DFT results

Q: What does r2SCAN meta-GGA give for Ga2Se3 [No. 9] (on the lattice of Ga2S3)?
A: The d_avg (Se site to first-shell neighbours) is 2.375 angstrom.

Task: estimate the r2SCAN meta-GGA result for Pb2GeSiSe8 [No. 12].
Answer: d_avg (Se site to first-shell neighbours) 2.735 angstrom

Task: estimate the DFT (PBEsol) result for HfCu2Se3 [No. 11].
Answer: d_avg (Se site to first-shell neighbours) 2.454 angstrom

Q: What does rVV10 give for BiSb3Se6 [No. 8]?
A: The d_avg (Se site to first-shell neighbours) is 2.968 angstrom.

Task: estimate the r2SCAN meta-GGA result for Sr2GeSe4 [No. 11].
Answer: d_avg (Se site to first-shell neighbours) 2.348 angstrom

Task: estimate the rVV10 result for Bi2Se5 [C2/m].
Answer: d_avg (Se site to first-shell neighbours) 2.976 angstrom